Simulation summary

According to PBEsol, TiSiC2 [P3m1] (-1.5% biaxial strain in the (0001) plane) (remark: without LO-TO splitting) has a highest-frequency Γ mode without LO–TO splitting of 819 cm⁻¹.